Compound	Space group	Case	Functional	Vacancy formation energy of the most electronegative element [eV]	Change in net spin moment caused by a single vacancy [μB]
SnSe2	Fd-3m	neutral Se vacancy	r2SCAN	0.97	0.00